Within DFT (LDA), the (010) surface of SnGe2SeTe2 [Cm] (10.4 Å film) is found to have an E_vac − E_CBM of 4.2 eV. The (11-20) surface of Al2AsSb [R3m] (8.4 Å film) was studied in DFT-PBE, where its E_vac − E_CBM equals 4.2 eV.